DFT results

We ran ωB97X-D3(BJ) on gaseous TaCl4(hfac)⁻ (doublet, anion of: tetrachloro(hexafluoroacetylacetonato)tantalum) and found that its shortest central atom–ligand distance d(Ta–Cl) is 2.347 Å, its largest Ta–Cl separation between centre and ligand is 2.374 Å, its centre-to-ligand Ta–O distance is 1.970 Å, its minimum bond angle θ(Cl–Ta–Cl) is 91 °, its θ_max(Cl–Ta–Cl) is 177 ° and its minimum Cl-Ta-O angle is 89 °.